Computed values

| compound | symmetry | case | functional | average surface energy [J m-2] | average tensile surface stress (τ_11 + τ_22)/2 [N/m] |
|---|---|---|---|---|---|
| HoCu4In | F-43m | (111) slab, In termination above Cu and, on the other side, 3 Cu termination above Ho | DFT-r2SCAN | 1.65 | 1.2 |
| MnFeB2 | Amm2 | (001) surface, ending in Fe over B and, on the other side, ending in Mn over B | DFT-r2SCAN | 2.55 | 1.8 |
| Ca2Ni7 | R-3m | (10-11) slab, Ni termination above Ca, Ni and Ca and, on the other side, Ca termination above Ni, Ca and Ni | DFT-r2SCAN | 1.55 | 1.9 |
| Ta4Fe4Si7 | I4/mmm | (110) slab, Si (out of 3 Si) termination above 4 Fe and, on the other side, 2 Si (out of 3 Si) termination above 2 Si, Ta, 2 Fe, 2 Ta, Ta2Si4, 2 Ta, 2 Fe, Ta, 2 Si, 3 Si and 4 Fe | DFT-r2SCAN | 2.33 | 1.8 |
| Cr3Si-type Nb3Pt | - | (100) slab, Nb termination above Nb2Pt and, on the other side, Nb2Pt termination above Nb | DFT-r2SCAN | 2.53 | 3.0 |
| ScCo | Pm-3m | (111) slab, Co termination above Sc and, on the other side, Sc termination above Co | DFT-r2SCAN | 2.04 | 1.9 |
| CaPtCuSi2 | I-4m2 | (001) slab, half a layer of Ca termination above Si | DFT-r2SCAN | 1.46 | 0.3 |
| In4As3Te | I-42m | (001) slab, half a layer of In termination above 2 As and, on the other side, half a layer of In termination above AsTe | r2SCAN+rVV10 | 0.61 | 1.3 |
| BaPd2Sb2 | P4/nmm | (001) slab, half a layer of Ba termination above Sb and, on the other side, half a layer of Ba termination above Pd | DFT-r2SCAN | 0.89 | -0.4 |
| inverse Heusler Fe2CoGa | - | (100) slab, FeCo termination above FeGa and, on the other side, FeGa termination above FeCo | DFT-r2SCAN | 2.16 | 2.9 |
| ordered Mg0.2Cd0.8Se | R3m | (01-120) slab, MgCd4Se5 termination above MgCd4Se5 | r2SCAN+rVV10 | 0.50 | 0.2 |
| V6Si5 | Ibam | (010) slab, Si termination above VSi and, on the other side, VSi termination above V | DFT-r2SCAN | 2.14 | 3.0 |
| BaSrAg2Se2F2 | P4mm | (001) slab, half a layer of Ba termination above 2 F and, on the other side, half a layer of Ba termination above Se | DFT-r2SCAN | 0.88 | 0.0 |
| Tm2Ni2Sn | P4/mbm | (110) slab, Tm termination above 2 Sn and, on the other side, Ni termination above Tm2Ni2 | DFT-r2SCAN | 1.45 | 0.9 |
| HgGeSe | P21/m | (001) slab, half a layer of Hg termination above Hg and, on the other side, half a layer of Hg termination above GeSe | r2SCAN+rVV10 | 0.42 | 0.5 |
| TaNbC | C2/m | (001) slab, C termination above Ta and, on the other side, Nb termination above Nb | DFT-r2SCAN | 3.67 | 2.6 |